First-principles data

Calculations on the initial uptake of (2,4-dimethylpentadienyl)(ethylcyclopentadienyl)ruthenium after the inhibitor butylphosphonic acid (100 Pa; a full layer wherever it stays) on bare Ru(0001) versus amorphous SiO2 with 4.1 OH per nm² (precursor at 10 Pa) with transition-state theory on r2SCAN+rVV10 (no better than guessing on published processes) (remark: this method missed its lab check on sticking probabilities; first steps on ideal surfaces, not a film's selectivity; one patch of a glass that a learned potential made; the slab has a lower form; this approach missed its lab check on selectivity; uptake on Ru(0001) may be too low; uptake on SiO2 is rough) yield an orders of magnitude by which uptake on Ru(0001) is faster than on SiO2 at 150 °C of -67.7 and an orders of magnitude by which uptake on Ru(0001) is faster than on SiO2 at 250 °C of -54.1.